DFT results

tetragonal AgCsCl2, (100)-oriented surface, 7.4 Å film by LDA => surface energy per unit area 0.32 J m⁻²
Ga2Os in Fddd, (001)-oriented surface, 10.9 Å film by HSE06 (remark: doubtful: it includes the strain energy of another functional's geometry) => surface energy per unit area 2.12 J m⁻²
Cu3AuPd in C2/c, (001)-oriented surface, 6.5 Å film by r2SCAN => surface energy per unit area 1.35 J m⁻²
ordered In0.8Ga0.2As in I-4m2, (100)-oriented surface, 8.5 Å film by HSE06 => surface energy per unit area 0.54 J m⁻²
V4Cr2Mn3 in P-3m1, (10-11) surface, 12.6 Å film by HSE06 (remark: doubtful: it includes the strain energy of another functional's geometry) => surface energy per unit area 3.47 J m⁻²
SnAu2 in I4/mmm, (110)-oriented surface, 13.1 Å film by PET-OMAD-S (machine-learned potential) => surface energy per unit area 0.50 J m⁻²
MoIr in P4/mmm, (110) surface, 7.7 Å film by MACE-MPA-0 (machine-learned potential) => surface energy per unit area 3.10 J m⁻²
CuZr8 in I4/mmm, (100)-oriented surface, 18.9 Å film by vdW-DF3-opt1 (remark: doubtful: it includes the strain energy of another functional's geometry) => surface energy per unit area 1.95 J m⁻²